Relaxed structures from a DFT study of a Si vacancy near the interface of SiO2 on Si0.75Ge0.25(001) strained to Si

They can include metastable forms and reference structures, such as a clean host or a free molecule. Learned potentials proposed many of the starting structures, and made any amorphous part.

A periodic cell (Ge20H6O69Si112), relaxed in r2SCAN:
207
Lattice="10.8886 0 0 0 10.8886 0 0.5327 0.1803 30.2467" pbc="T T T"
O 2.829 8.24 0.151
O 8.341 2.754 0.254
Si 4.428 4.162 0.626
Si 1.669 7.145 0.592
Si 3.954 9.361 0.627
Si 1.298 1.337 0.698
Si 7.264 1.607 0.763
Si 9.454 3.826 0.843
Si 7.479 7.429 0.771
Si 9.172 9.158 0.757
Si 2.837 5.463 1.845
Si 5.601 8.255 1.949
Si 2.843 0.092 1.964
Si 8.346 5.577 1.984
Si 0.124 8.261 1.98
Si 8.314 0.015 2.105
Si 5.705 2.825 2.058
Si 0.064 2.654 2.181
Si 4.232 1.461 3.327
Si 1.523 4.123 3.32
Si 4.226 6.827 3.267
Si 7.021 4.205 3.413
Si 9.727 6.864 3.39
Si 1.499 9.62 3.362
Si 6.875 9.604 3.416
Si 9.633 1.335 3.532
Si 2.904 2.825 4.722
Si 2.902 8.231 4.671
Si 8.326 8.25 4.728
Ge 5.535 0.084 4.794
Si 8.341 2.818 4.801
Ge 0.176 5.472 4.772
Ge 5.561 5.51 4.765
Ge 0.157 10.901 4.867
Ge 1.547 1.492 6.188
Ge 6.956 1.469 6.189
Si 4.218 4.14 6.178
Si 9.694 4.13 6.197
Ge 1.569 6.893 6.152
Ge 6.976 6.904 6.171
Si 9.648 9.542 6.205
Si 4.19 9.566 6.156
Si 2.877 0.055 7.541
Si 8.335 0.066 7.568
Si 0.171 2.85 7.618
Si 5.581 2.818 7.573
Si 2.908 5.516 7.579
Si 8.342 5.495 7.551
Si 0.149 8.218 7.555
Si 5.581 8.264 7.563
Si 4.208 1.449 8.886
Si 9.667 1.464 8.927
Si 6.982 4.148 8.922
Si 4.241 6.896 8.95
Si 9.691 6.86 8.917
Si 1.519 9.582 8.897
Si 6.958 9.62 8.926
Si 1.547 4.215 8.999
Ge 5.547 0.084 10.297
Ge 11.06 0.069 10.306
Si 2.901 2.791 10.305
Si 8.356 2.834 10.333
Ge 5.625 5.508 10.332
Si 8.337 8.211 10.268
Si 2.895 8.292 10.316
Ge 11.054 5.606 10.438
Si 9.611 9.625 11.593
Ge 1.614 1.387 11.745
Ge 6.915 1.491 11.692
Si 4.242 4.128 11.692
Si 4.185 9.651 11.726
Si 9.707 4.151 11.764
Ge 7.036 6.878 11.765
Ge 1.524 7.123 11.905
Si 5.548 8.258 13.014
Si 8.22 10.83 13.021
Si 11.071 2.737 13.06
Si 2.899 5.474 13.104
Si 5.566 2.84 13.206
Si 8.48 5.568 13.186
Si 2.736 10.752 13.231
Si 0.804 8.683 14.074
Si 9.617 1.295 14.234
Si 1.556 4.071 14.442
Si 4.249 6.897 14.394
Si 4.17 1.372 14.479
Si 7.05 4.21 14.512
Si 6.877 9.506 14.463
Si 9.849 6.942 14.629
Si 10.803 10.526 15.412
Si 2.597 8.059 15.611
Si 8.353 2.614 15.704
Si 3.053 2.9 15.895
Ge 11.052 5.308 15.931
Ge 5.734 5.72 15.866
Si 8.221 8.152 15.856
Ge 5.52 10.888 15.901
O 1.087 0.541 16.152
Si 10.123 3.402 16.993
Si 3.797 9.559 16.966
Si 7.269 1.112 17.146
Si 4.199 4.526 17.095
Si 9.37 9.692 17.087
Si 1.807 6.472 17.174
Si 0.839 1.702 17.285
O 2.325 2.358 17.309
Ge 6.864 7.153 17.529
O 8.372 10.886 17.641
O 3.025 5.508 17.704
H 2.958 10.477 17.779
H 9.769 3.679 18.406
O 5.036 3.913 18.35
O 10.022 8.946 18.401
O 6.821 1.965 18.462
O 1.128 7.174 18.483
Si 5.199 8.531 18.528
O 0.383 0.995 18.675
Si 6.353 3.372 19.105
O 7.579 4.445 19.111
O 9.581 6.396 19.144
Si 10.634 7.646 19.165
O 5.753 9.869 19.333
Si 8.005 6.006 19.362
O 4.635 7.528 19.71
Si 10.989 1.156 20.26
O 9.399 1.141 20.643
O 5.903 3.101 20.619
O 0.76 2.548 20.731
O 11.001 8.104 20.674
Si 5.619 10.394 20.866
O 4.667 0.796 21.031
O 7.758 6.309 20.954
O 0.754 10.729 20.961
O 3.307 3 21.207
Si 4.523 7.662 21.325
O 7.085 10.819 21.37
Si 4.75 2.352 21.464
O 1.587 4.944 21.582
Si 10.955 9.417 21.621
Si 1.797 3.321 21.696
O 3.007 7.273 21.732
O 4.947 9.182 21.722
Si 8.604 0.255 21.758
O 9.391 9.738 21.91
O 5.498 6.649 22.117
Si 6.998 6.117 22.378
Si 2.305 6.05 22.526
O 6.99 4.566 22.861
O 5.221 2.538 23.005
O 0.823 9.129 23.013
O 8.623 1.034 23.17
O 1.489 2.77 23.186
O 3.458 5.239 23.323
O 1.298 6.636 23.641
O 7.646 6.992 23.584
Si 6.206 3.526 23.834
H 1.915 3.178 23.945
Si 0.646 8.018 24.169
O 9.983 7.744 24.425
Si 8.089 1.245 24.673
O 7.205 2.6 24.703
O 5.338 4.399 24.886
Si 3.915 5.15 24.861
Si 8.55 7.237 24.905
O 7.214 10.829 25.125
O 2.75 4.248 25.544
O 4.049 6.619 25.515
O 1.316 8.534 25.532
O 9.367 1.474 25.646
O 8.704 5.836 25.723
O 7.953 8.39 25.887
O 5.442 8.877 25.935
H 2.759 10.569 25.981
Si 6.893 9.594 26.134
O 0.772 2.731 26.374
Si 4.547 7.698 26.619
Si 2.112 9.421 26.626
Si 10.159 2.261 26.812
Si 2.045 3.607 26.844
O 9.348 3.627 27.171
Si 8.971 5.211 27.194
O 3.251 8.43 27.263
O 3.126 2.658 27.578
O 5.3 4.192 27.642
O 6.941 10.229 27.634
O 5.411 6.869 27.725
O 1.645 4.818 27.829
O 1.086 9.975 27.753
O 10.194 6.049 27.888
O 10.329 1.203 28.037
O 5.385 1.488 27.968
O 7.617 5.396 28.054
Si 4.582 2.862 28.246
Si 6.032 5.489 28.311
Si 6.175 0.276 28.712
Si 0.584 5.578 28.777
Si 11.032 10.815 28.765
O 9.938 9.808 29.425
O 1.374 6.789 29.51
O 5.127 10.236 29.532
H 7.736 7.365 29.582
O 7.237 0.981 29.702
O 4.45 3.162 29.837
O 10.912 4.516 29.85
O 5.77 5.424 29.919
O 0.996 0.435 30.038
H 2.372 2.504 30.008

A periodic cell (Ge20H6O69Si112), relaxed in r2SCAN:
207
Lattice="10.8886 0 0 0 10.8886 0 0.5327 0.1803 30.2467" pbc="T T T"
O 2.816 8.196 0.145
O 8.333 2.712 0.242
Si 4.405 4.119 0.63
Si 1.657 7.101 0.584
Si 3.938 9.319 0.619
Si 1.284 1.284 0.702
Si 9.145 9.106 0.736
Si 7.253 1.57 0.752
Si 9.449 3.782 0.827
Si 7.457 7.379 0.75
Si 2.814 5.417 1.838
Si 5.585 8.205 1.932
Si 2.829 0.04 1.96
Si 5.688 2.774 2.045
Si 8.331 5.529 1.959
Si 0.097 8.202 1.955
Si 8.294 10.852 2.083
Si 0.053 2.612 2.171
Si 4.209 6.776 3.247
Si 4.22 1.405 3.314
Si 1.509 4.072 3.313
Si 1.472 9.55 3.329
Si 7.011 4.155 3.384
Si 9.706 6.809 3.376
Si 6.856 9.553 3.399
Si 9.618 1.278 3.506
Si 2.873 8.171 4.639
Si 2.885 2.76 4.703
Ge 5.545 5.449 4.727
Si 8.3 8.194 4.708
Si 8.32 2.76 4.766
Ge 0.15 5.409 4.758
Ge 0.128 10.818 4.825
Ge 5.514 10.914 4.781
Ge 1.527 1.385 6.133
Si 4.212 4.078 6.141
Ge 1.551 6.832 6.126
Ge 6.945 6.843 6.138
Si 4.151 9.501 6.124
Ge 6.937 1.421 6.162
Si 9.673 4.053 6.174
Si 9.614 9.488 6.187
Si 0.139 2.706 7.547
Si 5.558 2.759 7.549
Si 2.901 5.442 7.53
Si 8.309 5.429 7.506
Si 5.533 8.199 7.514
Si 11.012 8.156 7.517
Si 2.851 10.873 7.525
Si 8.297 10.909 7.54
Si 4.192 1.379 8.87
Si 9.647 1.375 8.934
Si 1.557 4.037 8.856
Si 6.963 4.087 8.898
Si 4.218 6.831 8.92
Si 9.658 6.791 8.857
Si 1.483 9.513 8.88
Si 6.893 9.564 8.86
Si 8.271 8.19 10.15
Ge 11.049 5.377 10.193
Si 2.902 2.725 10.287
Si 8.317 2.774 10.31
Ge 5.603 5.444 10.305
Si 2.843 8.196 10.276
Ge 10.998 10.837 10.305
Ge 5.522 10.921 10.287
Ge 1.479 6.775 11.649
Si 9.572 9.427 11.619
Ge 1.53 1.355 11.687
Ge 6.909 1.429 11.711
Si 4.242 4.076 11.704
Si 9.707 4.122 11.685
Ge 7.029 6.865 11.684
Si 4.157 9.555 11.69
Si 10.617 7.767 12.945
Si 11.04 2.728 13.046
Si 5.569 8.228 13.002
Si 8.241 10.808 12.98
Si 2.898 5.436 13.064
Si 8.713 5.793 13.056
Si 2.763 10.801 13.144
Si 5.639 2.874 13.174
Si 9.607 1.293 14.25
Si 1.197 9.216 14.274
Si 1.484 4.125 14.416
Si 4.255 6.888 14.374
Si 6.946 9.468 14.43
Si 4.186 1.425 14.5
Si 7.202 4.342 14.466
Si 10.854 10.703 15.573
Si 8.407 2.697 15.698
Si 2.735 8.131 15.679
Ge 5.796 5.757 15.836
Ge 10.986 5.465 15.877
Si 8.306 8.154 15.904
Ge 5.593 10.906 15.899
Si 3.03 2.985 15.951
O 1.089 0.808 16.257
Si 10.125 3.571 17.034
Si 3.915 9.614 17.037
Si 7.306 1.194 17.14
Si 4.231 4.613 17.086
Si 9.405 9.765 17.142
Si 1.807 6.557 17.156
Si 0.845 1.917 17.422
O 2.353 2.538 17.423
Ge 6.894 7.198 17.547
O 3.057 5.617 17.665
O 8.383 10.956 17.667
H 3.021 10.553 17.77
O 6.8 2.034 18.443
H 9.679 3.857 18.414
O 5.029 4.003 18.366
O 1.119 7.23 18.474
O 10.013 9.011 18.472
Si 5.268 8.575 18.607
O 0.373 1.126 18.754
Si 6.333 3.426 19.117
O 7.564 4.49 19.157
O 9.585 6.442 19.184
Si 10.638 7.69 19.193
Si 8.007 6.048 19.393
O 5.855 9.882 19.431
O 4.672 7.566 19.764
Si 10.955 1.214 20.338
O 5.867 3.12 20.618
O 9.361 1.171 20.694
O 11.037 8.13 20.699
O 0.7 2.601 20.844
Si 5.626 10.425 20.946
O 4.644 0.811 21.041
O 7.756 6.348 20.984
O 0.726 10.772 21.003
O 3.275 3.01 21.227
Si 4.536 7.691 21.378
Si 4.723 2.37 21.472
O 7.053 10.891 21.512
O 1.584 4.981 21.615
Si 10.942 9.44 21.644
Si 8.6 0.268 21.819
Si 1.786 3.36 21.762
O 3.015 7.3 21.762
O 4.941 9.212 21.788
O 9.364 9.732 21.895
O 5.504 6.673 22.169
Si 7.003 6.129 22.408
Si 2.311 6.08 22.556
O 6.991 4.571 22.871
O 5.206 2.555 23.009
O 0.791 9.16 23.046
O 8.703 1.011 23.244
O 1.511 2.825 23.259
O 3.463 5.254 23.342
O 7.664 6.993 23.61
O 1.311 6.67 23.673
Si 6.206 3.526 23.84
H 1.967 3.223 24.009
Si 0.647 8.043 24.201
O 9.994 7.742 24.479
Si 8.082 1.226 24.712
O 7.2 2.584 24.695
O 5.344 4.399 24.898
Si 3.913 5.135 24.879
Si 8.557 7.228 24.939
O 7.186 10.812 25.126
O 2.752 4.206 25.536
O 1.333 8.569 25.549
O 4.022 6.593 25.556
O 9.323 1.442 25.726
O 8.696 5.82 25.745
O 7.949 8.38 25.912
O 5.431 8.845 25.935
H 2.79 10.584 26.031
Si 6.876 9.574 26.138
O 0.752 2.698 26.375
Si 4.537 7.679 26.644
Si 2.129 9.434 26.657
Si 2.026 3.578 26.835
Si 10.149 2.242 26.854
O 9.348 3.615 27.201
Si 8.955 5.193 27.216
O 3.253 8.427 27.292
O 3.1 2.63 27.579
O 5.268 4.171 27.648
O 6.918 10.208 27.635
O 5.403 6.851 27.747
O 1.618 4.804 27.795
O 1.093 9.978 27.778
O 10.168 6.038 27.917
O 5.36 1.464 27.963
O 10.339 1.2 28.089
O 7.593 5.358 28.063
Si 4.555 2.835 28.247
Si 6.009 5.46 28.323
Si 6.148 0.252 28.71
Si 0.572 5.547 28.772
Si 11.015 10.785 28.792
O 9.911 9.759 29.403
O 1.374 6.751 29.495
O 5.103 10.209 29.528
H 7.71 7.322 29.562
O 7.219 0.956 29.689
O 4.417 3.127 29.837
O 10.92 4.468 29.839
O 5.75 5.384 29.929
H 2.344 2.412 29.966
O 0.947 0.361 30.101

A periodic cell (Ge20H6O69Si112), relaxed in r2SCAN:
207
Lattice="10.8886 0 0 0 10.8886 0 0.5327 0.1803 30.2467" pbc="T T T"
O 2.813 8.163 0.166
O 8.331 2.673 0.257
Si 4.412 4.09 0.638
Si 1.658 7.065 0.609
Si 3.937 9.285 0.639
Si 1.287 1.248 0.726
Si 9.142 9.076 0.746
Si 7.249 1.534 0.773
Si 9.449 3.743 0.839
Si 7.455 7.345 0.761
Si 2.816 5.379 1.856
Si 5.582 8.165 1.948
Si 8.324 5.489 1.967
Si 0.087 8.163 1.974
Si 2.825 10.887 1.987
Si 5.681 2.738 2.062
Si 8.286 10.813 2.104
Si 0.046 2.572 2.191
Si 4.215 1.367 3.338
Si 1.504 4.031 3.331
Si 4.205 6.737 3.268
Si 7.006 4.116 3.402
Si 9.692 6.763 3.392
Si 1.462 9.506 3.352
Si 6.848 9.511 3.419
Si 9.611 1.236 3.528
Si 2.873 2.718 4.728
Ge 5.535 5.405 4.749
Si 2.857 8.12 4.663
Si 8.284 8.144 4.727
Si 8.309 2.714 4.787
Ge 0.134 5.361 4.776
Ge 5.502 10.867 4.804
Ge 0.119 10.773 4.851
Si 4.123 9.462 6.143
Ge 1.514 1.345 6.163
Ge 6.932 1.37 6.185
Si 4.199 4.037 6.167
Si 9.663 3.998 6.201
Ge 1.534 6.773 6.152
Ge 6.921 6.803 6.166
Si 9.609 9.424 6.204
Si 8.297 5.383 7.518
Si 5.481 8.15 7.536
Si 11.009 8.103 7.548
Si 8.293 10.842 7.55
Si 11.013 2.649 7.59
Si 5.54 2.705 7.564
Si 2.87 5.378 7.568
Si 2.829 10.829 7.561
Si 4.171 1.339 8.904
Si 1.548 3.959 8.926
Si 6.945 4.04 8.895
Si 9.657 6.726 8.877
Si 1.463 9.471 8.93
Si 6.859 9.515 8.852
Si 9.652 1.277 8.964
Si 4.141 6.803 8.956
Si 8.236 8.131 10.112
Ge 11.048 5.326 10.248
Si 8.308 2.693 10.271
Ge 5.534 5.387 10.263
Ge 5.511 10.879 10.296
Si 2.873 2.615 10.382
Si 2.788 8.179 10.374
Ge 10.988 10.753 10.407
Ge 6.98 6.781 11.594
Si 9.486 9.332 11.649
Ge 6.894 1.411 11.695
Si 9.716 3.954 11.659
Si 4.211 4.054 11.714
Ge 1.394 6.768 11.774
Si 4.179 9.537 11.754
Ge 1.568 1.177 11.883
Si 8.607 5.611 12.887
Si 10.258 7.483 12.926
Si 5.642 8.195 12.961
Si 8.209 10.8 12.964
Si 11.067 2.651 13.131
Si 2.914 5.453 13.084
Si 5.66 2.888 13.151
Si 2.963 10.72 13.433
Si 9.628 1.16 14.287
Si 4.274 6.963 14.339
Si 1.518 4.153 14.443
Si 7.208 4.316 14.418
Si 6.855 9.578 14.431
Si 4.263 1.554 14.581
Si 10.356 7.964 15.167
Si 2.829 8.535 15.388
Si 8.465 2.707 15.678
Ge 5.838 5.787 15.794
Si 10.716 10.468 15.758
Ge 5.628 0.138 15.915
Ge 11.15 5.631 15.875
Si 3.047 3.101 15.987
Si 8.209 8.459 15.971
O 1.037 0.621 16.236
Si 10.196 3.648 16.945
Si 1.878 6.89 17.008
Si 3.985 9.699 17.031
Si 4.209 4.82 17.112
Si 7.258 1.352 17.177
Si 0.848 1.846 17.32
O 2.359 2.443 17.364
Si 9.204 9.976 17.404
Ge 6.947 7.2 17.521
O 3.156 6.016 17.562
H 3.078 10.593 17.802
O 8.284 0.329 17.956
O 6.551 2.262 18.316
H 9.759 3.879 18.342
O 1.08 7.566 18.279
O 4.949 4.342 18.487
Si 5.312 8.582 18.573
O 11.209 1.171 18.701
O 9.79 9.104 18.673
Si 6.251 3.621 19.12
O 7.582 4.561 19.146
O 9.674 6.481 19.169
Si 10.64 7.806 19.178
Si 8.088 6.102 19.39
O 5.902 9.888 19.402
O 4.716 7.585 19.741
Si 10.974 1.257 20.302
O 5.852 3.23 20.619
O 9.397 1.214 20.717
O 11.144 8.169 20.675
O 0.734 2.647 20.78
Si 5.676 10.444 20.911
O 4.722 0.853 20.991
O 7.838 6.38 20.986
O 0.771 10.82 20.957
O 3.288 2.999 21.255
Si 4.586 7.716 21.354
Si 4.758 2.401 21.464
O 7.106 10.885 21.487
O 1.63 5.012 21.588
Si 11.012 9.482 21.618
Si 1.795 3.388 21.741
O 3.072 7.317 21.75
Si 8.645 0.275 21.817
O 4.972 9.244 21.757
O 9.431 9.75 21.868
O 5.565 6.705 22.142
Si 7.06 6.155 22.401
Si 2.354 6.104 22.541
O 7.029 4.598 22.875
O 5.263 2.559 22.996
O 0.846 9.204 23.029
O 1.459 2.866 23.232
O 8.719 0.985 23.259
O 3.488 5.266 23.34
O 1.344 6.705 23.643
O 7.717 7.013 23.609
Si 6.245 3.541 23.835
H 1.912 3.245 23.992
Si 0.691 8.082 24.181
O 10.039 7.781 24.478
Si 8.093 1.22 24.721
O 7.239 2.597 24.691
O 5.362 4.396 24.892
Si 3.928 5.128 24.88
Si 8.606 7.251 24.94
O 7.179 10.822 25.147
O 2.764 4.196 25.531
O 1.391 8.602 25.523
O 4.032 6.579 25.569
O 9.334 1.423 25.739
O 8.747 5.841 25.747
O 7.983 8.396 25.911
O 5.453 8.819 25.944
Si 6.888 9.569 26.148
H 2.827 10.607 26.1
O 0.767 2.679 26.367
Si 4.551 7.663 26.657
Si 2.155 9.438 26.676
Si 2.038 3.562 26.83
Si 10.165 2.229 26.859
O 9.368 3.61 27.193
Si 8.975 5.189 27.214
O 3.269 8.416 27.305
O 3.11 2.613 27.575
O 5.282 4.144 27.651
O 6.921 10.184 27.652
O 1.619 4.778 27.799
O 5.406 6.827 27.763
O 1.088 9.948 27.784
O 10.177 6.022 27.943
O 5.359 1.434 27.979
O 7.6 5.344 28.043
O 10.357 1.189 28.097
Si 4.562 2.812 28.252
Si 6.02 5.434 28.328
Si 6.145 0.223 28.728
Si 0.578 5.513 28.789
Si 11.02 10.764 28.801
O 9.91 9.745 29.418
O 1.384 6.71 29.518
O 5.1 10.178 29.546
H 7.702 7.292 29.573
O 7.213 0.923 29.71
O 4.418 3.107 29.84
O 10.922 4.426 29.848
O 5.769 5.347 29.936
H 2.361 2.383 30.003
O 0.96 0.333 30.106

A periodic cell (Ge20H6O69Si112, charge +1, net moment 1 μB), relaxed in r2SCAN:
207
Lattice="10.8886 0 0 0 10.8886 0 0.5327 0.1803 30.2467" pbc="T T T"
O 2.842 8.196 0.158
O 8.356 2.712 0.26
Si 4.437 4.115 0.63
Si 1.682 7.1 0.588
Si 3.961 9.32 0.628
Si 1.307 1.278 0.704
Si 9.172 9.103 0.746
Si 7.277 1.566 0.759
Si 9.473 3.781 0.841
Si 7.486 7.372 0.763
Si 2.846 5.415 1.841
Si 5.613 8.203 1.94
Si 2.852 0.039 1.973
Si 8.357 5.526 1.982
Si 0.127 8.204 1.967
Si 5.714 2.772 2.055
Si 8.323 10.851 2.095
Si 0.082 2.608 2.18
Si 4.248 1.404 3.322
Si 1.541 4.07 3.314
Si 4.237 6.774 3.252
Si 1.502 9.55 3.342
Si 7.033 4.149 3.399
Si 9.742 6.811 3.385
Si 6.886 9.551 3.405
Si 9.646 1.277 3.515
Si 2.915 2.762 4.713
Ge 5.569 5.45 4.742
Si 2.908 8.17 4.653
Si 8.333 8.195 4.715
Si 8.349 2.756 4.784
Ge 0.189 5.41 4.764
Ge 0.156 10.819 4.84
Ge 5.546 10.915 4.79
Ge 1.555 1.392 6.14
Ge 1.593 6.827 6.139
Ge 6.983 6.84 6.14
Si 4.193 9.499 6.133
Ge 6.97 1.41 6.18
Si 4.238 4.077 6.157
Si 9.706 4.061 6.173
Si 9.646 9.484 6.197
Si 8.345 5.431 7.516
Si 0.154 8.145 7.523
Si 5.585 8.197 7.524
Si 2.882 10.873 7.524
Si 0.17 2.726 7.553
Si 5.592 2.762 7.561
Si 2.938 5.444 7.562
Si 8.331 10.897 7.566
Si 4.222 1.378 8.864
Si 9.681 1.392 8.928
Si 1.564 4.061 8.884
Si 7.006 4.089 8.909
Si 4.293 6.828 8.935
Si 9.692 6.786 8.874
Si 1.518 9.504 8.868
Si 6.944 9.535 8.896
Si 8.329 8.157 10.212
Si 2.93 2.737 10.273
Si 8.343 2.773 10.326
Ge 11.047 5.39 10.255
Si 2.898 8.197 10.253
Ge 5.553 10.914 10.277
Ge 11.04 10.853 10.273
Ge 5.685 5.446 10.353
Ge 1.552 6.784 11.639
Si 9.614 9.48 11.614
Ge 1.577 1.345 11.651
Ge 6.919 1.428 11.704
Si 4.274 4.073 11.691
Si 9.724 4.092 11.741
Si 4.194 9.55 11.671
Ge 7.143 6.833 11.805
Si 10.92 8.056 12.919
Si 11.069 2.666 13.024
Si 2.93 5.418 13.049
Si 5.581 8.21 12.99
Si 8.243 10.818 12.973
Si 2.854 10.864 13.122
Si 5.6 2.82 13.172
Si 8.647 5.534 13.305
Si 9.595 1.29 14.249
Si 1.345 9.401 14.281
Si 1.524 4.057 14.354
Si 4.265 6.881 14.357
Si 6.878 9.528 14.396
Si 4.186 1.423 14.511
Si 7.062 4.213 14.521
Ge 10.849 5.448 15.537
Si 2.776 8.172 15.638
Si 10.852 10.739 15.59
Si 8.36 2.649 15.708
Si 3 2.961 15.941
Ge 5.744 5.742 15.853
Si 8.144 8.274 15.915
Ge 5.562 10.909 15.919
O 1.023 0.893 16.286
Si 10.067 3.662 16.932
Si 1.672 6.597 16.963
Si 4.13 4.623 17.062
Si 3.901 9.61 17.073
Si 9.368 9.802 17.146
Si 7.258 1.197 17.163
Si 0.778 2.018 17.432
O 2.305 2.593 17.43
O 2.851 5.58 17.49
Ge 6.843 7.185 17.545
O 8.35 10.98 17.699
H 2.972 10.554 17.753
H 9.629 4.093 18.272
O 0.968 7.199 18.293
O 6.675 2.072 18.405
O 4.909 4.076 18.384
O 9.93 9.012 18.464
Si 5.239 8.568 18.645
O 11.146 1.245 18.75
Si 6.221 3.46 19.107
O 7.475 4.5 19.134
Si 10.572 7.68 19.143
O 9.517 6.441 19.181
Si 7.946 6.044 19.4
O 5.858 9.857 19.461
O 4.653 7.543 19.784
Si 10.886 1.24 20.349
O 5.778 3.142 20.607
O 11.069 8.122 20.615
O 9.3 1.165 20.716
O 0.631 2.606 20.898
O 0.684 10.771 20.929
O 4.628 0.801 21.03
O 7.7 6.345 20.981
Si 5.603 10.41 20.975
O 3.209 2.965 21.266
Si 4.505 7.675 21.405
Si 4.674 2.356 21.484
Si 10.935 9.423 21.577
O 7.023 10.861 21.568
O 1.548 4.968 21.653
Si 8.581 0.221 21.836
Si 1.732 3.347 21.813
O 2.987 7.275 21.768
O 4.892 9.203 21.799
O 9.349 9.683 21.822
O 5.48 6.675 22.205
Si 6.978 6.119 22.424
Si 2.288 6.065 22.585
O 6.969 4.554 22.859
O 5.192 2.532 23.007
O 0.789 9.146 22.974
O 8.738 0.919 23.277
O 1.459 2.822 23.312
O 3.446 5.238 23.357
O 7.667 6.971 23.614
O 1.299 6.679 23.698
Si 6.2 3.499 23.832
H 1.925 3.216 24.057
Si 0.639 8.075 24.175
O 9.981 7.795 24.458
Si 8.093 1.197 24.725
O 7.215 2.556 24.658
O 5.343 4.367 24.898
Si 3.916 5.115 24.89
Si 8.568 7.23 24.935
O 7.183 10.8 25.155
O 1.332 8.645 25.5
O 2.756 4.191 25.554
O 4.041 6.574 25.56
O 9.323 1.44 25.748
O 8.752 5.823 25.735
O 7.937 8.356 25.923
O 5.423 8.842 25.96
H 2.83 10.605 26.069
Si 6.875 9.557 26.159
O 0.761 2.689 26.403
Si 2.134 9.452 26.648
Si 4.527 7.669 26.652
Si 10.152 2.242 26.872
Si 2.039 3.565 26.857
O 9.356 3.62 27.216
Si 8.977 5.201 27.214
O 3.224 8.403 27.277
O 3.119 2.62 27.598
O 5.286 4.169 27.654
O 6.934 10.186 27.659
O 1.639 4.793 27.819
O 5.385 6.85 27.771
O 1.092 9.983 27.771
O 10.187 6.038 27.93
O 5.391 1.463 27.97
O 7.603 5.387 28.038
O 10.337 1.204 28.114
Si 4.579 2.83 28.253
Si 6.023 5.464 28.322
Si 6.17 0.248 28.719
Si 0.591 5.547 28.783
Si 11.028 10.787 28.796
O 9.931 9.757 29.418
O 1.393 6.752 29.508
O 5.116 10.219 29.543
H 7.744 7.306 29.577
O 7.241 0.948 29.704
O 4.447 3.12 29.847
O 10.94 4.476 29.86
O 5.788 5.376 29.935
H 2.373 2.414 29.979
O 0.974 0.357 30.102
